When Zr3Mg5 in I4/mmm (biaxial ε_∥ = -3%, (001) plane) is calculated with DFT-r2SCAN, the mean density of states in a window of roughly ±0.2 eV centred on E_F is 0.872 states/eV per atom, the elastic strain energy is 7.768 meV per atom and the mean biaxial stress (tension positive) is -2.345 GPa.
We ran DFT-r2SCAN on ordered AgCl0.5I0.5 in P3m1 and found that its ΔE_f is -0.48 eV per atom.
When NiSmSi in I41md is calculated with DFT-r2SCAN, the magnetization M is 1.82 μB per atom.
We ran r2SCAN+rVV10 on Fe2ThSi2 in I4/mmm and found that its mean density of states in a window of roughly ±0.2 eV centred on E_F is 0.596 states/eV per atom.
When FeBr2 in C2/m is calculated with rVV10 (remark: not the ground state), the theoretical bandgap is 0.00 eV.
When TaZrS2Te2 in P3m1 (-1.2% [1-100] uniaxial strain) is calculated with rev-vdW-DF2, the mean density of states in a window of roughly ±0.2 eV centred on E_F is 0.586 states/eV per atom, the elastic strain energy is 1.130 meV per atom and the tension-positive uniaxial stress is -1.200 GPa.
We ran PBEsol+D3 on Zn2Hg4MgTe7 in Imm2 (remark: doubtful: it includes the strain energy of another functional's geometry) and found that its ΔE_f is -0.20 eV per atom.
We ran DFT-PBEsol on Mg3S2Te in Immm and found that its mean atomic volume is 20.2 Å³ per atom.